Within r2SCAN+rVV10 shifted to the HSE06 gap, orthorhombic Ba₂RbCl₅ in Immm is found to have a direct absorption edge (α = 1 μm⁻¹) of 6.04 eV, a calculated offset of the absorption onset above the band gap of 0.28 eV, a direct absorption edge (α = 10 μm⁻¹) of 7.03 eV, a direct absorption coefficient at 589 nm of 0.00 per μm and a maximum theoretical PV efficiency for a 0.5-micrometer-thick absorber (direct absorption only) of 0.0 %.
orthorhombic GdTeAt in Pmmn was studied in r2SCAN+rVV10, where its density of states effective mass of holes equals 0.94 m₀, its 300 K effective density of valence-band states NV equals 2.3e+19 cm^-3 and its splitting between the top valence band and the next same-spin band equals 0.00 eV.
Within r2SCAN+rVV10, rhombohedral BiSb₂Te₄ in R3̄m (remark: elastically unstable) is found to have an elastic stiffness constant C11 of 45.5 GPa, an elastic stiffness constant C12 of 54.8 GPa, an elastic stiffness constant C13 of 27.8 GPa, an elastic stiffness constant C33 of 39.5 GPa, an elastic stiffness constant C44 of 18.8 GPa and an elastic stiffness constant C14 of 7.3 GPa.
monoclinic As₂O₃ in P2₁ was studied in r2SCAN+rVV10, where its number of electrons in occupied 4s states per As atom equals 1.4, its occupied As 4s band center relative to the valence band maximum equals -7.31 eV, its number of electrons in occupied 4p states per As atom equals 1.7, its occupied As 4p band center relative to the valence band maximum equals -4.15 eV, its number of electrons in occupied 2p states per O atom equals 4.9 and its occupied O 2p band center relative to the valence band maximum equals -3.68 eV.
Within DFT-r2SCAN, Lu3Ir3Ga8 in Immm is found to have an ε″ (interband, 3 eV) of 18 and an ε″ (interband, 5 eV) of 9.5.
monoclinic RuLuCa₂O₆ in P2₁/c was studied in DFT-r2SCAN, where its splitting between the top valence band and the next same-spin band equals 0.04 eV.
Within DFT-r2SCAN, ThCr2Si2-type Co₂TlS₂ is found to have a mean Bader effective charge QB of Tl of 0.63 e, a mean Bader effective charge QB of Co of 0.66 e and a mean Bader effective charge QB of S of -0.98 e.
cubic Pt₄YGe₁₂ in Im3̄ was studied in DFT-r2SCAN, where its Vzz at the Y nucleus equals 0.00 ×10²¹ V/m², its Vzz at the Ge nucleus equals 4.37 ×10²¹ V/m², its ηQ(Ge) equals 0.44, its absolute value of the nuclear quadrupole coupling constant of germanium equals 20.7 MHz and its highest nuclear quadrupole resonance frequency of germanium equals 3.40 MHz.
Within r2SCAN+rVV10, rhombohedral Np₃PbRb₃Se₈ in R3̄m is found to have a volume per atom of 33.1 Å³ per atom.
Within r2SCAN+U+rVV10, monoclinic CoPbCsCl₅ in C2/c is found to have a splitting between the top valence band and the next same-spin band of 0.20 eV.
monoclinic Ba₂SrB₂O₆ in C2/m was studied in DFT-r2SCAN, where its average atomic basin volume of barium from Bader analysis equals 23.7 Å^3, its average atomic basin volume of strontium from Bader analysis equals 16.1 Å^3, its average atomic basin volume of boron from Bader analysis equals 1.6 Å^3 and its average atomic basin volume of oxygen from Bader analysis equals 15.8 Å^3.
triclinic C₂₄H₄₀N₂O₄ in P1̄ was studied in r2SCAN + SOC, where its r2SCAN Eg w/ SOC equals 3.73 eV.